Simulation summary

hexagonal SiC (P6₃/mmc) by PET-OMat-S (machine-learned potential) -> energy relative to the Cm phase 518.4 meV/atom